DFT results

[HSE06 on r2SCAN geometries] indium zinc oxide (amorphous, 2 In per 1 Zn), O atom (bonded to 3 In and 1 Zn; 2.68 Å from the defect) at an O vacancy (charge 0; the missing O was bonded to 1 In and 3 Zn; nearest metals Zn at 1.9 Å, In at 2.2 Å, Zn at 2.3 Å, Zn at 2.3 Å and In at 3.3 Å) (remark: such values missed their lab check; a learned potential made the glass; includes a lasting rearrangement of the glass): quadrupole coupling C_Q of ¹⁷O = 1.50 MHz
[r²SCAN] amorphous oxide with a metal composition of In:Ga:Zn = 2:3:1, O atom (bonded to 2 In and 2 Ga; to 2 In and 1 Ga without the defect; 3.69 Å from the defect) at interstitial H (charge -1; as a hydroxyl; nearest metals Ga at 2.4 Å, Ga at 2.5 Å, In at 2.6 Å, Ga at 2.8 Å and In at 3.2 Å) (remark: such values missed their lab check; a learned potential made the glass; the structure isn't a minimum in HSE06; metals trap two of the electrons, and in HSE06 such forms are almost never as stable as charge +1; the sign means little, as η is near 1): quadrupole coupling C_Q of ¹⁷O = 3.00 MHz, field-gradient asymmetry η = 0.97
[LAK on r2SCAN geometries] amorphous oxide with a metal composition of In:Ga:Zn = 1:4:1, O atom (bonded to 1 In and 2 Ga; 2.44 Å from the defect) at interstitial H (charge -1; as a hydroxyl; nearest metals Ga at 2.3 Å, Ga at 2.5 Å, Ga at 2.5 Å, Ga at 2.6 Å and Ga at 2.7 Å) (remark: such values missed their lab check; a learned potential made the glass; it may ionize in a larger cell; metals trap two of the electrons, and in HSE06 such forms are almost never as stable as charge +1): quadrupole coupling C_Q of ¹⁷O = 4.75 MHz
[r2SCAN with semicore states] gallium zinc oxide (amorphous, 1 Ga per 1 Zn), O atom (bonded to 2 Ga and 1 Zn at 1.86 to 2.02 Å), defect-free, quenched sample 8 (remark: such values missed their lab check; a learned potential made the glass): quadrupole coupling C_Q of ¹⁷O = 4.62 MHz
[LAK on r2SCAN geometries] indium gallium oxide (amorphous, 1 In per 1 Ga), O atom (bonded to 1 In and 2 Ga at 1.84 to 2.15 Å), defect-free, quenched sample 5 (remark: such values missed their lab check; a learned potential made the glass): quadrupole coupling C_Q of ¹⁷O = 4.85 MHz
[r²SCAN] amorphous oxide with a metal composition of In:Ga:Zn = 1:3:2, O atom (of a hydroxyl; neighbours Ga at 2.02 Å (which has 3 O), Zn at 2.03 Å (5 O), Ga at 2.12 Å (5 O); H at 0.997 Å; 1.0 Å from the defect) at interstitial H (charge -1; as a hydroxyl; nearest metals Ga at 2.5 Å, Zn at 2.5 Å, Zn at 2.6 Å, Ga at 2.7 Å and In at 2.9 Å) (remark: such values missed their lab check; a learned potential made the glass; metals trap two of the electrons, and in HSE06 such forms are almost never as stable as charge +1; includes a lasting rearrangement of the glass): quadrupole coupling C_Q of ¹⁷O = -4.20 MHz, field-gradient asymmetry η = 0.23
[r2SCAN with semicore states] gallium zinc oxide (amorphous, 1 Ga per 2 Zn), O atom (bonded to 1 Ga and 3 Zn at 1.84 to 2.34 Å), defect-free, quenched sample 4 (remark: such values missed their lab check; a learned potential made the glass): quadrupole coupling C_Q of ¹⁷O = -2.73 MHz
[LAK on r2SCAN geometries] amorphous oxide with a metal composition of In:Ga:Zn = 5:1:6, O atom (bonded to 2 In and 2 Zn; 2.74 Å from the defect) at an O vacancy with one H 2.5 Å away (charge -1; as H on metal; the missing O was bonded to 3 In; the metals nearest to the vacant site are In at 1.9 Å, In at 2.2 Å, In at 2.4 Å, In at 2.5 Å and Ga at 3.6 Å) (remark: such values missed their lab check; a learned potential made the glass; it may ionize in a larger cell; metals trap two of the electrons, and in HSE06 such forms are almost never as stable as charge +1; includes a lasting rearrangement of the glass): quadrupole coupling C_Q of ¹⁷O = 1.06 MHz
[r²SCAN] amorphous oxide with a metal composition of In:Ga:Zn = 1:1:2, O atom (bonded to 2 Ga and 1 Zn; 2.91 Å from the defect) at an O vacancy holding one H (charge -1; as H on metal; the missing O was bonded to 2 Ga and 1 Zn; nearest metals Ga at 1.5 Å, Ga at 1.7 Å, Zn at 2.1 Å, Zn at 3.2 Å and Zn at 3.4 Å) (remark: such values missed their lab check; a learned potential made the glass; metals trap two of the electrons, and in HSE06 such forms are almost never as stable as charge +1): quadrupole coupling C_Q of ¹⁷O = 5.16 MHz, field-gradient asymmetry η = 0.51
[HSE06 on r2SCAN geometries] amorphous oxide with a metal composition of In:Ga:Zn = 3:1:1, O atom (bonded to 2 In and 1 Ga; to 2 In and 2 Ga without the defect; 3.26 Å from the defect) at an O vacancy (charge 0; the missing O was bonded to 2 In and 2 Zn; nearest metals In at 1.6 Å, In at 1.8 Å, Zn at 2.3 Å, Zn at 2.5 Å and Zn at 3.2 Å) (remark: such values missed their lab check; a learned potential made the glass; includes a lasting rearrangement of the glass): quadrupole coupling C_Q of ¹⁷O = 3.15 MHz
[r2SCAN with semicore states] indium gallium oxide (amorphous, 2 In per 1 Ga), O atom (bonded to 4 In at 2.07 to 2.39 Å), defect-free, quenched sample 8 (remark: such values missed their lab check; a learned potential made the glass): quadrupole coupling C_Q of ¹⁷O = 1.00 MHz
[r2SCAN with semicore states] indium zinc oxide (amorphous, 1 In per 5 Zn), O atom (bonded to 1 In and 3 Zn at 1.99 to 2.12 Å), defect-free, quenched sample 3 (remark: such values missed their lab check; a learned potential made the glass): quadrupole coupling C_Q of ¹⁷O = 2.26 MHz
[HSE06 on r2SCAN geometries] amorphous oxide with a metal composition of In:Ga:Zn = 2:1:3, O atom (bonded to 2 In and 2 Zn; to 2 In and 1 Zn without the defect; 2.64 Å from the defect) at an O vacancy holding two H (charge 0; as two H on metals; the missing O was bonded to 4 In; nearest metals In at 2.2 Å, In at 2.3 Å, In at 2.4 Å, In at 2.8 Å and Zn at 3.0 Å) (remark: such values missed their lab check; a learned potential made the glass): quadrupole coupling C_Q of ¹⁷O = -1.79 MHz
[LAK on r2SCAN geometries] a-Ga2O3, O atom (bonded to 3 Ga; 2.60 Å from the defect) at interstitial H (charge -1; as a hydroxyl; nearest metals Ga at 2.5 Å, Ga at 2.5 Å, Ga at 2.7 Å, Ga at 2.9 Å and Ga at 3.1 Å) (remark: such values missed their lab check; a learned potential made the glass; metals trap two of the electrons): quadrupole coupling C_Q of ¹⁷O = 5.14 MHz
[LAK on r2SCAN geometries] gallium zinc oxide (amorphous, 2 Ga per 1 Zn), O atom (bonded to 3 Ga; to 2 Ga without the defect; 2.96 Å from the defect) at an O vacancy holding two H (charge +2; as one H on metal and a hydroxyl; the missing O was bonded to 2 Ga and 1 Zn; nearest metals Zn at 1.7 Å, Ga at 1.8 Å, Ga at 3.1 Å, Ga at 3.3 Å and Ga at 3.3 Å) (remark: such values missed their lab check; a learned potential made the glass; includes a lasting rearrangement of the glass): quadrupole coupling C_Q of ¹⁷O = 4.94 MHz
[LAK on r2SCAN geometries] indium zinc oxide (amorphous, 5 In per 1 Zn), O atom (bonded to 2 In and 1 Zn at 1.85 to 2.15 Å), defect-free, quenched sample 4 (remark: such values missed their lab check; a learned potential made the glass): quadrupole coupling C_Q of ¹⁷O = 3.27 MHz
[r2SCAN with semicore states] indium gallium oxide (amorphous, 3 In per 1 Ga), O atom (bonded to 4 In at 2.14 to 2.31 Å), defect-free, quenched sample 6 (remark: such values missed their lab check; a learned potential made the glass): quadrupole coupling C_Q of ¹⁷O = -3.03 MHz
[HSE06 on r2SCAN geometries] amorphous oxide with a metal composition of In:Ga:Zn = 3:2:1, O atom (bonded to 1 In, 1 Ga and 2 Zn; 3.21 Å from the defect) at interstitial H (charge -1; as a hydroxyl; nearest metals Zn at 2.4 Å, Zn at 2.6 Å, Ga at 2.7 Å, In at 2.7 Å and In at 3.0 Å) (remark: such values missed their lab check; a learned potential made the glass; metals trap two of the electrons, and in HSE06 such forms are almost never as stable as charge +1; includes a lasting rearrangement of the glass): quadrupole coupling C_Q of ¹⁷O = -4.35 MHz
[LAK on r2SCAN geometries] indium gallium oxide (amorphous, 1 In per 2 Ga), O atom (bonded to 2 In and 1 Ga at 1.80 to 2.20 Å), defect-free, quenched sample 4 (remark: such values missed their lab check; a learned potential made the glass): quadrupole coupling C_Q of ¹⁷O = 3.06 MHz
[LAK on r2SCAN geometries] amorphous oxide with a metal composition of In:Ga:Zn = 4:1:1, O atom (bonded to 2 In, 1 Ga and 1 Zn at 1.89 to 2.36 Å), defect-free, quenched sample 6 (remark: such values missed their lab check; a learned potential made the glass): quadrupole coupling C_Q of ¹⁷O = 2.24 MHz
[r2SCAN with semicore states] amorphous In-Ga-Zn oxide (In:Ga:Zn = 10:1:1), O atom (bonded to 4 In at 2.12 to 2.26 Å), defect-free, quenched sample 7 (remark: such values missed their lab check; a learned potential made the glass): quadrupole coupling C_Q of ¹⁷O = 1.80 MHz
[r2SCAN with semicore states] amorphous In-Ga oxide (In:Ga = 1:5), O atom (bonded to 3 Ga at 1.88 to 1.91 Å) (the higher in coupling of 2 such), defect-free, quenched sample 5 (remark: such values missed their lab check; a learned potential made the glass): quadrupole coupling C_Q of ¹⁷O = 6.56 MHz
[LAK on r2SCAN geometries] indium zinc oxide (amorphous, 1 In per 1 Zn), O atom (neighbours Zn at 1.85 Å (which has 3 O), Zn at 2.01 Å (4 O), Zn at 2.07 Å (4 O), In at 2.09 Å (5 O); 3.67 Å from the defect) at an O vacancy (charge +2; the missing O was bonded to 1 In and 2 Zn; nearest metals Zn at 2.0 Å, In at 2.1 Å, Zn at 2.4 Å, Zn at 3.4 Å and Zn at 3.4 Å) (remark: such values missed their lab check; a learned potential made the glass; includes a lasting rearrangement of the glass; the sign means little, as η is near 1): quadrupole coupling C_Q of ¹⁷O = -2.72 MHz, field-gradient asymmetry η = 0.97
[r²SCAN] amorphous Ga-Zn oxide (Ga:Zn = 5:1), O atom (bonded to 3 Ga; 3.86 Å from the defect) (the higher in coupling of 2 such) at an O vacancy (charge 0; the missing O was bonded to 3 Ga; nearest metals Ga at 1.5 Å, Ga at 1.7 Å, Ga at 2.9 Å, Ga at 3.0 Å and Zn at 3.5 Å) (remark: such values missed their lab check; a learned potential made the glass): quadrupole coupling C_Q of ¹⁷O = 5.40 MHz, field-gradient asymmetry η = 0.84